Calculated properties

TiAlN2(001) [P4/mmm] [rock salt (100)] on top of MgO(100) [Fm-3m] by r²SCAN+rVV10 with HSE06 band edges (remark: this method failed a lab check: a barrier's change between two metals on one substrate) => Schottky barrier height for electrons 0.589 eV, Schottky barrier height for holes 6.10 eV
Pnma Ni3B(010) on Fm-3m Na2Te(110), fit 2 by r²SCAN+rVV10 with HSE06 band edges (remark: this method failed a lab check: a barrier's change between two metals on one substrate) => Schottky barrier height for electrons 0.855 eV, Schottky barrier height for holes 1.86 eV
AuZn(110) [Pm-3m] on top of AlSb(110) [F-43m] by r²SCAN+rVV10 with HSE06 band edges (remark: this method failed a lab check: a barrier's change between two metals on one substrate) => Schottky barrier height for electrons 0.916 eV, Schottky barrier height for holes 0.638 eV
PtTe(0001) [R-3m] on top of MgI2(0001) [P-3m1] by r²SCAN+rVV10 with HSE06 band edges (remark: this method failed a lab check: a barrier's change between two metals on one substrate) => Schottky barrier height for electrons 2.03 eV, Schottky barrier height for holes 2.10 eV
Sc/Si(111) contact by r²SCAN with HSE06 band edges => Schottky barrier height for electrons 0.184 eV, Schottky barrier height for holes 0.935 eV [experiment: Sc on Si: Schottky barrier for electrons 0.3 eV (lightly doped n-type, diode saturation current); Sc on Si (amorphous, a-Si:H): Schottky barrier for holes 0.97 eV (film, hydrogenated amorphous Si, p-type, no intentional insulating layer, dark I-V)]
monolayer WS2/NbN(100) by r²SCAN+rVV10 with HSE06 band edges (remark: this method failed a lab check: a barrier's change between two contacts, against spectra) => Schottky barrier height for electrons 0.251 eV, Schottky barrier height for holes 1.82 eV
Ti(10-10) [P6_3/mmc] on top of CuAlO2(01-12) [R-3m] by r²SCAN+rVV10 with HSE06 band edges (remark: this method failed a lab check: a barrier's change between two metals on one substrate) => Schottky barrier height for electrons 1.21 eV, Schottky barrier height for holes 2.28 eV
Co(0001) in contact with Y2SiO5(001) by r²SCAN+rVV10 with HSE06 band edges => Schottky barrier height for electrons 2.90 eV
monolayer WSe2/NiTe2 by r²SCAN+rVV10 with HSE06 band edges (remark: this method failed a lab check: a barrier's change between two contacts, against spectra) => Schottky barrier height for electrons 1.06 eV, Schottky barrier height for holes 0.685 eV
W(110) [Im-3m] on top of Ge(110) [Fd-3m] by r²SCAN+rVV10 with HSE06 band edges (remark: this method failed a lab check: a barrier's change between two metals on one substrate) => Schottky barrier height for electrons 0.479 eV, Schottky barrier height for holes 0.192 eV [experiment: W on Ge: Schottky barrier for electrons 0.48 eV (300 K)]
Ti5Si3/InP(001) contact by r²SCAN with HSE06 band edges (remark: this method failed a lab check: a barrier's change between two contacts on one III–V crystal; this method failed a lab check: a barrier's change between two nitrides or other such compounds on Si or Ge) => Schottky barrier height for electrons 0.508 eV, Schottky barrier height for holes 0.828 eV
Pd/ZnTe(001) contact by r²SCAN with HSE06 band edges (remark: this method failed a lab check: a barrier's change between two contacts on one III–V crystal; this method failed a lab check: a barrier's change between two nitrides or other such compounds on Si or Ge) => Schottky barrier height for electrons 1.26 eV, Schottky barrier height for holes 0.698 eV
Al/Si(001) contact by r²SCAN with HSE06 band edges => Schottky barrier height for electrons 0.567 eV, Schottky barrier height for holes 0.552 eV [experiment: Al on Si: Schottky barrier for electrons 0.72 eV (n+ Si contact), Schottky barrier for holes 0.58 eV (thick diode, I-V)]
Tl/InP(110) contact by r²SCAN with HSE06 band edges (remark: this method failed a lab check: a barrier's change between two contacts on one III–V crystal; this method failed a lab check: a barrier's change between two nitrides or other such compounds on Si or Ge) => Schottky barrier height for electrons 0.373 eV, Schottky barrier height for holes 0.964 eV
Au(111) [Fm-3m] on top of PbCl2(001) [Pnma] by r²SCAN+rVV10 with HSE06 band edges (remark: this method failed a lab check: a barrier's change between two metals on one substrate) => Schottky barrier height for electrons 1.53 eV, Schottky barrier height for holes 2.73 eV
Fm-3m Au(111) on F-43m ZnS(111)A by r²SCAN+rVV10 with HSE06 band edges (remark: this method failed a lab check: a barrier's change between two metals on one substrate) => Schottky barrier height for electrons 1.94 eV, Schottky barrier height for holes 1.46 eV [experiment: Au on ZnS (β): Schottky barrier for electrons 2.1 eV (n-type)]
Mo(110) in contact with MgGa2O4(001) by r²SCAN+rVV10 with HSE06 band edges => Schottky barrier height for electrons 1.21 eV
film of a-BYO3 on 4H-SiC by r²SCAN with hybrid band edges (remark: a learned potential made the glass; this method failed a lab check: barrier for electrons) => conduction band step from the semiconductor to the insulator 1.45 eV
Au(110) [Fm-3m] on top of PbBr2(001) [Pnma] by r²SCAN+rVV10 with HSE06 band edges (remark: this method failed a lab check: a barrier's change between two metals on one substrate) => Schottky barrier height for electrons 1.37 eV, Schottky barrier height for holes 2.15 eV
TaGe2(10-10) [P6_222] on top of HfO2(10-1) [P2_1/c] by r²SCAN+rVV10 with HSE06 band edges (remark: this method failed a lab check: a barrier's change between two metals on one substrate) => Schottky barrier height for electrons 1.58 eV, Schottky barrier height for holes 4.08 eV
In(101) [I4/mmm] on top of CdF2(111) [Fm-3m] by r²SCAN+rVV10 with HSE06 band edges (remark: this method failed a lab check: a barrier's change between two metals on one substrate) => Schottky barrier height for electrons 0.194 eV, Schottky barrier height for holes 5.03 eV
Pm-3m Ti3AlN(111) on P63mc ZnO(11-20) by r²SCAN+rVV10 with HSE06 band edges (remark: this method failed a lab check: a barrier's change between two metals on one substrate) => Schottky barrier height for electrons -0.0645 eV, Schottky barrier height for holes 2.59 eV
Pd4Se(100) [P-42_1c] on top of InF3(01-12) [R-3c] by r²SCAN+rVV10 with HSE06 band edges (remark: this method failed a lab check: a barrier's change between two metals on one substrate) => Schottky barrier height for electrons 1.17 eV, Schottky barrier height for holes 5.27 eV
TiH2(101) [I4/mmm] on top of AlN(11-20) [P6_3mc] by r²SCAN+rVV10 with HSE06 band edges (remark: this method failed a lab check: a barrier's change between two metals on one substrate) => Schottky barrier height for electrons 2.37 eV, Schottky barrier height for holes 3.27 eV
Co2AlSi2(0001) [P-3m1] on top of AlN(10-10) [P6_3mc] by r²SCAN+rVV10 with HSE06 band edges (remark: this method failed a lab check: a barrier's change between two metals on one substrate) => Schottky barrier height for electrons 2.61 eV, Schottky barrier height for holes 3.04 eV
Ir/Si(001) contact by r²SCAN with HSE06 band edges => Schottky barrier height for electrons 0.618 eV, Schottky barrier height for holes 0.501 eV [experiment: Ir on Si: Schottky barrier for electrons 0.92 eV ((001) face, laterally homogeneous, image-force corrected, I/V), Schottky barrier for holes 0.25 eV ((001) face, laterally homogeneous, image-force corrected, I/V)]
Fe(110) in contact with ZnGa2O4(001) by r²SCAN+rVV10 with HSE06 band edges => Schottky barrier height for electrons 0.856 eV
Co2Si(100) [Pnma] on top of SnO2(100) [P4_2/mnm], coincidence cell 2 by r²SCAN+rVV10 with HSE06 band edges (remark: this method failed a lab check: a barrier's change between two metals on one substrate) => Schottky barrier height for electrons -0.378 eV, Schottky barrier height for holes 3.23 eV
Y3Si5 on AlP(001) by r²SCAN with HSE06 band edges (remark: this method failed a lab check: a barrier's change between two contacts on one III–V crystal; this method failed a lab check: a barrier's change between two nitrides or other such compounds on Si or Ge) => Schottky barrier height for electrons 0.448 eV, Schottky barrier height for holes 1.81 eV
P63/mmc Ho(10-11) on P213 RuGe(100) by r²SCAN+rVV10 with HSE06 band edges (remark: this method failed a lab check: a barrier's change between two metals on one substrate; 4f levels left out) => Schottky barrier height for electrons 0.328 eV, Schottky barrier height for holes 0.222 eV
Ti5Si3(10-10) [P6_3/mcm] on top of BeSe(110) [F-43m] by r²SCAN+rVV10 with HSE06 band edges (remark: this method failed a lab check: a barrier's change between two metals on one substrate) => Schottky barrier height for electrons 1.09 eV, Schottky barrier height for holes 2.25 eV
ScB12(100) [Fm-3m] on top of 4H SiC(11-20) by r²SCAN+rVV10 with HSE06 band edges (remark: this method failed a lab check: a barrier's change between two metals on one substrate) => Schottky barrier height for electrons 1.63 eV, Schottky barrier height for holes 1.51 eV